When a surface Hf atom (bonded to 6 O, and to N of the adsorbate; 3.2 Å below the adsorbate-free surface's top heavy atom) beside intact adsorbed tBuNH2 on am-HfO2 with a surface OH concentration of 6.7 per nm² (coverage = 0.84/nm2) is calculated with PBEsol ΔSCF on r2SCAN+rVV10 geometries (remark: its lab check passed, but had no case like this; one small patch, and a learned potential made the glass; less sure for a transition metal in a compound), the binding energy offset of the hafnium 4f7/2 photoemission peak from the substrate's own peak is 0.18 eV.